Crystal & Space group & System & Functional & Remark & Result \\
\hline
Hf(N(CH3)2)3(NH3)Cp adsorbed on Hf/N-terminated HfN(100) & - & - & RPBE//rev-vdW-DF2 & the same calculation in rev-vdW-DF2 missed its lab check; some starts fell apart, so it may be short-lived & E_f (vs. Hf(s), CH4(g), NH3(g), H2(g)) 12.05 eV \\
α-quartz SiO2 & - & Al incorporated on the Si sublattice paired with S incorporated on the O sublattice, charge +2, spin 1/2, about C1 symmetry, nucleus: Al with 4 O at 1.66 to 1.92 Å and 1 Si at 2.62 Å, part of the defect, 3.57 Å from the atom with the most spin & PBEsol on HSE06 geometries & - & spin density integrated over the atom's Voronoi cell 0.001 electrons \\
elementary step Si2H6* → SiH3SiH2* + H* on Cl-covered Ru(0001) with 5.9 preadsorbed Cl atoms per nm² & - & 1.02 nm² cell & r2SCAN+rVV10//rev-vdW-DF2 & the same calculation in rev-vdW-DF2 missed its lab check on clean surfaces' barriers; an adsorbate has partly split & reverse reaction barrier with respect to separately adsorbed products 0.72 eV \\
SiH3CH3(ads) → CH3(ads) + SiH3(ads) on HfSi(210) (Si termination, cell axes b < c < a) & - & - & r2SCAN+rVV10//rev-vdW-DF2 & not checked against measurements & reaction energy E_rxn, non-interacting separate adsorbates 0.51 eV \\
amorphous mixed oxide of indium, gallium and zinc in the atomic proportions 2:2:1 & - & O atom (of a hydroxyl; neighbours Zn at 1.99 Å (which has 4 O), In at 2.15 Å (6 O); H at 0.986 Å; 0.99 Å from the defect) at interstitial H (charge +1; as a hydroxyl; nearest metals Zn at 2.3 Å, Zn at 2.5 Å, In at 2.7 Å, Ga at 2.9 Å and Ga at 3.0 Å), 1 eV broadening, energy scale calibrated to ZnO's measured peak & LAK with a full core hole on r2SCAN geometries & such values missed their lab check; a learned potential made the glass; includes a lasting rearrangement of the glass & leading-edge position of the O K-edge XAS at σ_abs = 0.25 Mb 533.36 eV; centre of gravity of the oxygen K-edge X-ray absorption spectrum over 528–548 eV 539.40 eV; energy of the 1st of 2 peaks in the oxygen K-edge X-ray absorption spectrum 536.8 eV; absorption peak position E_peak at the O K edge (peak 2 of 2) 539.2 eV \\
a shorted capacitor of wurtzite Al0.67Sc0.33N (0001) between Pt(111) electrodes & - & 8 cation planes thick, ordered alloy with zigzag chains of the rarer cation, fcc Pt strained to fit the film, abrupt single-domain model, polarized from bottom to top, with one added N atom in the layer of cation plane 2 from the bottom, one per 55 Å², neutral cell, planes counted from the interface that the polarization points away from & r2SCAN+rVV10 & not checked against measurements & out-of-plane polar cation–anion displacement in cation layer 7 0.50 Å; out-of-plane polar cation–anion displacement in cation layer 8 0.55 Å \\
aqueous-phase reaction of HF2⁻ with SiH(SiH3)2-SiH3 (Si cluster model) that breaks the Si-Si bond & - & 2 further explicit waters, etchant at 1 mol/L, an alternative to the lowest path found, associative path & ωB97M-V/SMD//B3LYP-D4 & this method missed its lab check & largest free energy barrier at 25 °C measured from the reactants or any preceding minimum 105.4 kJ mol⁻¹ \\
clean CoSi2(111) surface with Si–Co–Si trilayer termination & - & Ta atom (bonded to 5 F, and to Co and Si of the surface) of intact adsorbed TaF5, coverage 0.91 per nm² & PBEsol ΔSCF on r2SCAN+rVV10 geometries & its lab check passed, but had no case like this; partly dissociated, with a bond stretched by over 18%; its calibration, in a metal, may not carry over; less sure for a transition metal in a compound & Ta 4f7/2 core-level binding energy relative to EF (calibrated against one experimental peak) 25.23 eV \\
Si0.5Ge0.5(100)-(2×1) with the dangling bond of every dimer atom saturated by one Cl & - & surface Si atom (bonded to Cl, Si and Ge, and to 2 F of the adsorbate; 1.7 Å below the adsorbate-free surface's top heavy atom) beside reacted XeF2 (split into Xe (with no bond to the surface), F (on Ge and Si) and F (on Si)), coverage 0.82 per nm² & r2SCAN+rVV10 & one random arrangement of the alloy; other products may be lower & Si–Cl bond length 2.04 Å; r(Si-Si) 2.38 Å; Si–Ge bond length 2.56 Å; smallest r(Si–F) to the adsorbed species 1.65 Å; maximum Si–F bond distance to the adsorbate 1.77 Å \\
MgO & - & Li incorporated on the Mg sublattice paired with N incorporated on the O sublattice, charge -1, spin 1/2, about C4v symmetry, nucleus: Mg with 5 O at 2.08 to 2.15 Å and 1 N at 2.10 Å, 2.1 Å from the atom with the most spin, mean of 4 alike & HSE06 & the isotropic part lacks core polarization & smallest-magnitude principal value of the ²⁵Mg hyperfine tensor 3.31 MHz; ²⁵Mg A-tensor eigenvalue ranked second by absolute value 3.84 MHz; principal value of A(²⁵Mg) with the greatest magnitude 3.95 MHz \\
hydroxylated anatase TiO2(001) surface (4.7 terminal OH/nm²) & - & surface Ti atom (bonded to 5 O, and to F of the adsorbate; 1.6 Å below the adsorbate-free surface's top heavy atom) beside reacted HF (split into F (on Ti) and H (on O)), coverage 0.78 per nm² & r2SCAN+rVV10 & the real surface's full reconstruction is left out; other products may be lower & smallest bond length d(Ti–O) 1.84 Å; max. Ti-O bond distance 2.13 Å; bond length between surface Ti and adsorbate F 2.00 Å \\
amorphous Al2O3 on amorphous In3GaZn2O8 & - & Al atom (bonded to 5 O at 1.79 to 1.94 Å; 2.3 Å from the defect's centre; 5.5 Å into the amorphous Al2O3 from the other interface) at an O vacancy (charge 0; 4.2 Å into the amorphous Al2O3 from the interface) in a stack & HSE06 ΔSCF & atoms' shifts narrowly missed their lab check; one small model of the interface; the frozen core made Al's shifts 12% off in test molecules & Al 2p chemical shift relative to the same atom in the absence of the defect -0.25 eV \\
reaction RhCl(CO)2* → RhCl(CO)* + CO* on Si-terminated MnP-type RhSi(011) (axes b < a < c) precovered with 7.6 Cl per nm² & - & 1.58 nm² cell & harmonic transition-state theory on RPBE//rev-vdW-DF2 & the layer rearranges into a higher form than its reference, and a lower one may exist; an adsorbed state may be short-lived; may be too fast, as any rise to the separated fragments isn't counted; the reactant is unbound in this method, so this means little & log10 of the forward rate coefficient in s⁻¹ at 200 °C 9.3; log10 of the forward rate coefficient in s⁻¹ at 300 °C 10.0; log10 of the forward rate coefficient in s⁻¹ at 400 °C 10.5 \\
BN & F-43m, #216 & Mg incorporated on the B sublattice, in its lowest form at each charge & DD-r2SCAN & not checked against measurements & transition level ε(0/-1) measured from the VBM 0.92 eV; ∂(ε(0/-1) − E_VBM)/∂P 1 meV/GPa; d(EC − ET)/dp, 0/-1 level 3 meV/GPa \\
t-phase Hf0.5Zr0.5O2 (P42/nmc) doped with 12.5% Gd (cation-site basis) and 6.25% F (anion-site basis) & - & stress-free, one quasi-random Hf14Zr14Gd4O60F4 cell & HSE06 on r2SCAN+rVV10 geometries & not checked against measurements; 4f levels left out & energy of the highest filled state with respect to the polar Pca2_1 phase's, with the anions as the alignment reference -0.06 eV; conduction-band offset relative to the polar Pca21 phase (anion-aligned) -0.02 eV \\
a (100) superlattice of anatase TiO2 and GeO2 & - & 2 and 2 cation planes in turn, stress-free, space group Pmna & PBEsol & not checked against measurements & calculated electronic band gap 2.76 eV \\
(In, Sb) co-doped rutile TiO2 with 1 In and 1 Sb on Ti sites in 16 formula units & - & lowest arrangement found, stress-free, space group P1 & r2SCAN+rVV10 & not checked against measurements; the rutile cell can't hold a distortion that may lower it & max. O displacement from ideal site 0.18 Å \\
amorphous indium-gallium oxide (2:1 In:Ga) & - & O atom (bonded to 4 In at 2.11 to 2.18 Å) (the higher in coupling of 2 such), defect-free, quenched sample 5 & HSE06 on r2SCAN geometries & such values missed their lab check; a learned potential made the glass & C_Q (e²qQ/h) of ¹⁷O 2.86 MHz \\
conversion of surface-bound cyclo[CCHCHCHCHCH] to cyclo[CCCHCHCHCH] by O adatoms, with OH* as co-product, on Ir(100) & - & - & harmonic transition-state theory on optB88-vdW//rev-vdW-DF2 & the same calculation in rev-vdW-DF2 missed its lab check on barriers; the barrier may be too low, as DFT didn't follow the whole path & log10 of the forward reaction rate per site in s⁻¹ at unit coverages and 200 °C 5.3; log10 of the forward reaction rate per site in s⁻¹ at unit coverages and 300 °C 6.6; log10 of the forward reaction rate per site in s⁻¹ at unit coverages and 400 °C 7.6; log10 of the reverse rate constant in s⁻¹ at 300 °C, per site at unit coverages 3.4 \\
oxidative attack of HO2⁻ on the Si–Si bond of the Si(OH)3–SiH2F cluster model of Si in water & - & 3 further explicit waters, etchant at 1 mol/L, multistep oxidation & DLPNO-CCSD(T)/CBS//B3LYP-D4 plus ωB97M-V/SMD solvation & this method missed its lab check & ΔGRC relative to isolated reactants (T = 25 °C) -11.0 kJ mol⁻¹; first transition-state free energy with respect to infinitely separated reactants (silicon–oxygen bond formation and hydrogen transfer, 25 °C) -0.2 kJ mol⁻¹; Gibbs free energy of the intermediate (bond intact) relative to the separated reactants at 25 °C -34.7 kJ mol⁻¹; Gibbs free energy of TS2 (Si–O bond formation, Si–Si and O–O bond cleavage, 3 H transfers) relative to the separated reactants at 25 °C -12.0 kJ mol⁻¹; ΔG of the product complex vs. separated reactants (25 °C) -617.9 kJ mol⁻¹ \\
isolated slab with 6 metal-atom layers built from bulk P21/c HfO2 in the (001) orientation & - & 2×1 cell, bare, doped with 2 Nd for Hf and 1 O vacancy per 53 Å² cell, dopants in the middle layers & r2SCAN+rVV10 & not checked against measurements; the doped film is only metastable; the k-mesh can miss a band edge; 4f levels left out & ionisation energy on the higher-vacuum-level side 7.42 eV; depth of the valence band maximum below the lower of the two surface vacuum levels 6.84 eV; higher-vacuum-level-side electron affinity 3.78 eV; electron affinity relative to the lower of the film's two vacuum levels 3.19 eV; calculated electronic band gap (counting any surface states) 3.64 eV \\
niobium cluster containing 2 atoms, supported on copper(100) & - & lowest flat-lying form & r2SCAN+rVV10 & - & shortest Nb-Nb internuclear distance in the cluster 2.16 Å; shortest interatomic distance to Cu in the surface 2.58 Å; cluster net charge from Bader analysis 0.91 e; Hirshfeld net spin population N↑ − N↓ of the cluster 0.0 μB; adhesion energy from a single-point free-cluster reference at the supported geometry (positive if bound) 6.24 eV \\
AuAl2 & Fm-3m, #225 & Br interstitial migration & r2SCAN+rVV10 + harmonic transition-state theory on rescaled r2SCAN geometries and vibrations & not checked against measurements; the lowest interstitial has a host atom off its site, which may take a high barrier to reach; in the undisturbed crystal it would dissolve less, bind to vacancies much more strongly and perhaps move faster; the barrier differs much at the rougher settings that chose the path; most of the impurity would be trapped at vacancies, so a measured diffusivity would be lower; reaching this path from the most stable site may cost more & common logarithm of the diffusion constant in m² s⁻¹ at 100 °C -17.5; common logarithm of the diffusion constant in m² s⁻¹ at 400 °C -13.0; common logarithm of the diffusion constant in m² s⁻¹ at 800 °C -10.9; apparent activation energy of the diffusion coefficient at 400 °C 0.75 eV; log₁₀ of the diffusivity prefactor in m²/s at 400 °C -7.3 \\
H-terminated Si(111) (one H per surface Si atom) & - & etch step (*Si)SiH2F + H(g) → *Si• + SiH3F(g) (H• breaking the last Si-Si back bond), 1.15 nm² cell & r2SCAN+rVV10 & its k-points omit Γ, so the gap may be too wide & vacuum-aligned HOMO level of the starting slab -5.18 eV; energy of the lowest unoccupied state of the initial slab, referenced to vacuum -3.75 eV; highest occupied orbital energy ε_HOMO of the slab relative to E_vac (post-step, any volatile product removed) -5.06 eV; lowest unoccupied energy level of the slab relative to vacuum after the reaction step and removal of any gaseous product -3.96 eV \\
Ni3Si & Pm-3m, #221 & L12 structure, in shear on (111) along [11-2], other stresses relaxed & r2SCAN & past the first instability in r2SCAN & Cauchy shear stress at 7% shear strain 5.91 GPa; Cauchy shear stress at 10.5% shear strain 7.64 GPa; Cauchy shear stress at 14% shear strain 8.66 GPa; Cauchy shear stress at 14.9% shear strain 8.82 GPa; Cauchy shear stress at 15.8% shear strain 8.85 GPa; Cauchy shear stress at 17.5% shear strain 8.70 GPa \\
interstitial N at the coincidence interface of tetragonal MoSi2(110) with N-terminated WC-type TaN(0001) & - & one solute atom per 0.71 nm², matched at 4:9 surface cells, rotated by 0.1°, TaN strained by 2.8% and 2.5% & RPBE & the same calculation in r2SCAN missed its lab check; an idealized interface, with no sites tried inside the TaN; the fracture surfaces are metastable & effect of solute on work of separation, per solute atom, Rice-Wang (positive = cohesion-enhancing, negative = embrittling), MoSi2-side fracture surface carrying the solute -1.48 eV \\
fluorinated monoclinic HfO2(-111) surface (18.3 F/nm²) & - & surface O atom (bonded to 3 Hf; 3.2 Å below the adsorbate-free surface's top heavy atom; one of 3 alike) beside intact adsorbed HfCp(NMe2)3, coverage 0.76 per nm² & r2SCAN+rVV10 & the surface is metastable, as it has a lower form; a bond of the surface opens & smallest bond length d(O–Hf) 2.05 Å; max. O-Hf bond distance 2.18 Å \\
Ce-substituted ZnO (P63mc, Zn-site dopant fraction 2.08%, dopant density 8.8×10²⁰ cm⁻³) & - & periodic array of neutral dopants, at the undoped r2SCAN lattice, site symmetry m, no spin-orbit coupling & TASK on r2SCAN geometries & the same calculation in HSE06 missed its lab check; another form is close in energy, and other methods may prefer it; the relaxation didn't fully converge & cc component of the optical mass tensor for undoped host bands rigidly filled to the same electron density 0.420 mₑ; conductivity effective mass perpendicular to c (pristine host, rigid-band model, same electron density) 0.439 mₑ \\
ordinary-density a-SiO2 from a bond-switching model, with one extra W atom & - & charge 0, mean over cells & DD-PBE0 on r2SCAN geometries & not checked against measurements; the glass is a bond-switching model; a lower path may be missing; an electronic state is unsure & migration energy barrier to a distance of 10 Å, referenced to the lowest site 3.75 eV \\
Ge(111), with one H on each top Ge atom & - & etch step (*Ge)3Ge(NH2) + HCl(g) → (*Ge)2GeCl(NH2) + *GeH (HCl breaking the Ge-Ge back bond), 1.25 nm² cell & r2SCAN+rVV10 & - & Ge-Cl separation at the saddle point (bond formed in the reaction) 3.12 Å; Ge-H separation at the saddle point (bond formed in the reaction) 1.75 Å; interatomic Cl-H distance in the activated complex (bond cleaved by the reaction) 2.00 Å; Ge–Ge distance at the saddle point, bond broken by the reaction 2.93 Å; lower bound on the imaginary-mode wavenumber of the transition state 405 1/cm \\
isolated Ag adatom on Al(111) under 3% biaxial compressive strain & - & - & RPBE & not checked against measurements & activation energy for adatom hopping along the easiest direction 0.061 eV \\
CH3OH* → CH3O* + H* on Rh(211) at an hfac precoverage of 1.7 nm⁻² & - & 1.78 nm² cell, hfac: hexafluoroacetylacetonate & harmonic transition-state theory on r2SCAN+rVV10//rev-vdW-DF2 & the same calculation in rev-vdW-DF2 missed its lab check on clean surfaces' barriers; the layer has a lower arrangement that the search missed; the search may have missed a lower arrangement of the layer; the slab's lower magnetic state isn't used & log10 of the forward rate coefficient in s⁻¹ at 200 °C 3.4; log10 of the forward rate coefficient in s⁻¹ at 300 °C 5.1; log10 of the forward rate coefficient in s⁻¹ at 400 °C 6.3; log10 of the reverse rate constant in s⁻¹ at 300 °C, per site at unit coverages 2.4 \\